tetragonal AgInSe2; PBE; formation energy from the elements: -0.42 eV per atom; vs experimental value: formation enthalpy -241.8 kJ/mol
ordered PbTe0.75Se0.25 (Pm-3m); PBE; mean atomic volume: 34.2 Å³ per atom
ZrSiC2 (P63mc), (11-20) surface, 8.2 Å film; PBEsol (remark: doubtful: the cells may differ in a second way, such as a distortion that only some of them made, so their differences needn't come from the stated change); average nearest-neighbor distance: 1.925 Å; separation of the closest pair of atoms: 1.781 Å
TiNbB4 (P6/mmm), neutral C in an interstitial position (C_i), 24-atom cell; r²SCAN; near-Fermi-level density of states (DOS, window half-width ≈ 0.4 eV): 0.234 states/eV per atom
phenacite-type Ge3N4(0001), 7.8 Å film; rev-vdW-DF2; E_vac − E_VBM: 6.18 eV
RuRh(100) (C2), 9.1 Å film; LDA; near-Fermi-level density of states (DOS, window half-width ≈ 0.2 eV): 1.248 states/eV per atom
InSb2S4Cl (C2/m), sheet, 2 layers; PBE+D3(BJ); E_vac − E_VBM: 5.87 eV
SiGe (Pmna), P substituting for Ge, under -3% of biaxial strain in the (001) plane, 12.5% P; GFN1-xTB (tight binding); calculated E_LUMO − E_HOMO: 0.000 eV
GaAl4P5 (I-4); SevenNet-0 (machine-learned potential); formation energy from the elements: -0.61 eV per atom
PtNiTe2 (R3m), neutral Te interstitial, 28-atom cell, from the pure elements; MACE-MPA-0 (machine-learned potential) (remark: doubtful: it includes the strain energy of another functional's geometry); E_f: 1.32 eV
IrSbTe (Pca21); PET-OMAD-S+D3(BJ) (machine-learned potential); mean atomic volume: 21.3 Å³ per atom
rock-salt GaN (Fm-3m), (001) surface, 10.6 Å film; r²SCAN; E_vac − E_VBM: 4.77 eV; vs experimental value: GaN (P63mc): ionisation energy 7.5 eV (p-type; sum of electron affinity and band gap)